Simulation summary

TaCsN2O8 (space group C2/m, No. 12) | SevenNet-l3i5+D3(BJ) (machine-learned potential) | atomic volume: 14.3 Å³/atom
HgPbS2 (space group P21/m, No. 11) | r2SCAN+rVV10 | atomic volume: 25.3 Å³/atom